Simulation summary

| Formula | Symmetry | Method | Result |
|---|---|---|---|
| K5H4Cl | R-3m, rhombohedral | r2SCAN with spin–orbit coupling | spin-orbit-induced spin splitting in the valence band 0.00 meV; α (VB spin splitting) 0.00 eV Å; conduction-electron spin splitting 0.00 meV; spin-splitting coefficient α_CB 0.00 eV Å |
| Al4Ir2NiY | R-3m, rhombohedral | r²SCAN | aluminum 3p occupation number per atom 2.2; normalized first moment of the occupied Al 3p projected density of states about E_F -4.15 eV |